DFT results

Li2H4O2BrI (Pmm2) / r2SCAN / min. optical phonon freq. at Γ (imag. as negative): 35.42 cm-1 / one-third of the trace of the high-frequency dielectric tensor: 2.981 / mean long-wavelength refractive index: 1.727
CoPt3 (C2/m), (001)-plane biaxial strain: +3.6% / MEAM (force field) / min. optical phonon freq. at Γ (imag. as negative): 103.4 cm-1
Sc2In3Ga3N8 (P3m1) / PET-OMAD-S (machine-learned potential) / min. optical phonon freq. at Γ (imag. as negative): 40.74 cm-1 / isotropic average of the lattice thermal conductivity tensor at room temperature: 38.36 W/mK / κ_lat ⊥ c at room temperature: 49.32 W/mK / c-axis lattice thermal conductivity at room temperature: 16.44 W/mK / isotropic average of the lattice thermal conductivity tensor at room temperature in the absence of isotopic disorder: 39.52 W/mK
CuPt-ordered InAlP2 (R3m), (0001)-plane biaxial strain: -2% / PBEsol / min. optical phonon freq. at Γ (imag. as negative): 71.19 cm-1 / isotropic average of the lattice thermal conductivity tensor at room temperature: 35.27 W/mK / κ_lat ⊥ c at room temperature: 38.35 W/mK / c-axis lattice thermal conductivity at room temperature: 29.11 W/mK / isotropic average of the lattice thermal conductivity tensor at room temperature in the absence of isotopic disorder: 35.39 W/mK
Nb4Si3GeS4 (I-42m) / r2SCAN+rVV10 / min. optical phonon freq. at Γ (imag. as negative): 102.2 cm-1
SrLa2Ga3 (P4/mmm) / HSE06 / min. optical phonon freq. at Γ (imag. as negative): 51.30 cm-1
B1 zinc oxide, ε_[001] = -0.5%, uniaxial / PBEsol / min. optical phonon freq. at Γ (imag. as negative): 228.4 cm-1
Sb2SO6 (C2/c) / r2SCAN / min. optical phonon freq. at Γ (imag. as negative): 44.54 cm-1 / one-third of the trace of the high-frequency dielectric tensor: 3.888 / mean long-wavelength refractive index: 1.972
Cs2PdH6 (Fm-3m) / PBEsol / min. optical phonon freq. at Γ (imag. as negative): 56.94 cm-1 / one-third of the trace of the high-frequency dielectric tensor: 2.901 / mean long-wavelength refractive index: 1.703 / Δn (n_e − n_o): 0.000
RuCuAl2 (Fm-3m) / optB88-vdW / min. optical phonon freq. at Γ (imag. as negative): 144.2 cm-1
Ca3PbS4 (P4/mmm), at 2 GPa / PBEsol / min. optical phonon freq. at Γ (imag. as negative): 51.50 cm-1
GaAl2As3 (Imm2), at 3 GPa / r2SCAN / min. optical phonon freq. at Γ (imag. as negative): 84.59 cm-1 / isotropic average of the lattice thermal conductivity tensor at room temperature: 51.74 W/mK / isotropic average of the lattice thermal conductivity tensor at room temperature in the absence of isotopic disorder: 52.43 W/mK
MnNi5 (Cmmm) / PBEsol / min. optical phonon freq. at Γ (imag. as negative): 192.3 cm-1
Ag2BiSbSe4 (P2/m) / MACE-MPA-0 (machine-learned potential) / min. optical phonon freq. at Γ (imag. as negative): 38.73 cm-1
Ba2LaNbO6 (R-3) / r2SCAN / min. optical phonon freq. at Γ (imag. as negative): 31.13 cm-1 / one-third of the trace of the high-frequency dielectric tensor: 4.487 / mean long-wavelength refractive index: 2.118 / Δn (n_e − n_o): -0.025
K2TlCl3 (Immm), +1.5% biaxial strain in the (100) plane / HSE06 / min. optical phonon freq. at Γ (imag. as negative): 40.79 cm-1